Computed values

Formula & Symmetry & Case & Method & Remark & Result \\
\hline
wurtzite beryllium monoxide & - & Si-for-Be substitution ($\mathrm{Si_{Be}}$), neutral, 1e20 defects/cm³ & PBEsol (partly with r2SCAN force constants) + T-matrix and Boltzmann transport & the same calculation in r2SCAN missed its lab check; rough, as a distortion around the defect is nearly unstable & in-plane (⊥ c) lattice thermal conductivity at 300 K 118 W/mK; lattice contribution to the thermal conductivity in the c direction at 300 K 133 W/mK \\
In-Ga-Zn oxide (amorphous, 4:2:3 metal atomic ratio) & - & O atom (bonded to 3 In at 2.04 to 2.13 Å), defect-free, quenched sample 5 & HSE06 on r2SCAN geometries & such values missed their lab check; a learned potential made the glass & ¹⁷O NMR quadrupolar coupling parameter C_Q 5.51 MHz \\
HfZrO$_{4}$ (hafnium zirconate) & Pc & W-for-Hf substitution ($\mathrm{W_{Hf}}$), net spin 1 μB at charge +1 and 2 μB at charge 0 & DD-r2SCAN & the host also self-traps holes; such barriers missed their lab check, and real ones can be far lower & non-radiative hole-capture barrier by Marcus theory, starting from charge state 0 1.89 eV \\
W & Im-3m & Pd on W's site at the top of the slip by 1/2[11-1] on (112) & PBEsol on r2SCAN geometries & not checked against measurements & segregation energy at the site closest to the fault plane (negative = bound) -1.255 eV \\
N occupying the oxygen site in amorphous 1:1:2 In-Ga-Zn oxide & - & charge -1, as a nitride ion, with N bonded to Zn at 1.88 Å, Zn at 1.92 Å, Zn at 2.02 Å, In at 2.14 Å & r2SCAN & a learned potential made the glass & highest local vibrational mode frequency of the defect (harmonic, frozen host) 635 cm-1; Bader charge q$_{Bader}$ of that N -1.51 e \\
wurtzite GaN with La on 16.7% of the cation sites & - & (0001) film at -1% biaxial strain, one quasi-random Ga40La8N48 cell, uniform polarization reversal through the layered hexagonal structure & r2SCAN+rVV10 & - & average volume per cation in the transition-state structure 26.52 Å^3; axial ratio c/a at the transition state 1.736; computed bandgap energy (at the transition state) 1.34 eV \\
Si (elemental silicon) & - & Hf substitutional ($\mathrm{Hf_{Si}}$), neutral, Hf relaxed off the site & r2SCAN + T-matrix and Boltzmann transport & this method missed its lab check & defect concentration n$_{d}$ that lowers κ$_{L}$ by 10% at 300 K 1.1e+18 cm⁻³; defect concentration n$_{d}$ that lowers κ$_{L}$ by 50% at 300 K 2.2e+19 cm⁻³ \\
an adlayer of BH on Cu(111) & - & 0.9 nm² cell & RPBE//rev-vdW-DF2 & lies above a mixture of thinner and denser layers in rev-vdW-DF2 & average formation energy per adsorbate at a coverage of 4.4 nm⁻², relative to gas-phase BH$_{3}$ and H$_{2}$ -0.73 eV; average formation energy per adsorbate at a coverage of 8.9 nm⁻², relative to gas-phase BH$_{3}$ and H$_{2}$ -0.71 eV; average formation energy per adsorbate at a coverage of 13.3 nm⁻², relative to gas-phase BH$_{3}$ and H$_{2}$ -0.65 eV \\